Calculated properties

* clean Si0.5Ge0.5(100)-p(2×2) with buckled dimers, As atom (in AsH2; bonded to 2 H, and to Si of the surface) of reacted AsH3 (split into AsH2 (on Si) and H (on Si)), 0.82 nm⁻² coverage: HSE06 ΔSCF on r2SCAN+rVV10 geometries (remark: not checked against measurements; one random arrangement of the alloy; other products may be lower) As 3d5/2 binding energy shift relative to As bonded to 3 H in gas-phase AsH3 -2.71 eV
* pristine tantalum (110) substrate, As atom (bonded to 4 Ta of the surface) of reacted AsH3 (split into As (on Ta) and 3 × H (on Ta)), 0.81 nm⁻² coverage: PBEsol ΔSCF on r2SCAN+rVV10 geometries (remark: not checked against measurements; other products may be lower) work-function-corrected As 3d5/2 binding energy shift vs. As with 3 bonded H neighbours in AsH3 vapour (Φ of the adsorbate-free surface added) -4.13 eV
* clean (110) surface of In0.5Ga0.5As, surface As atom (bonded to 2 Ga and In, and to O of the adsorbate; 0.5 Å below the adsorbate-free surface's top heavy atom) beside reacted H2O2 (split into OH (on As) and OH (on Ga)), 0.69 nm⁻² coverage: PBEsol ΔSCF on r2SCAN+rVV10 geometries (remark: its lab check passed, but had no case like this; the alloy is an ordered stand-in; other products may be lower) As 3d5/2 core-level shift with respect to the substrate line 1.09 eV
* bare monoclinic HfO2(-111), As atom (bonded to 3 H, and to Hf of the surface) of intact adsorbed AsH3, coverage 0.76 per nm²: PBEsol ΔSCF on r2SCAN+rVV10 geometries (remark: not checked against measurements) As 3d5/2 binding energy shift relative to As bonded to 3 H in gas-phase AsH3 -0.46 eV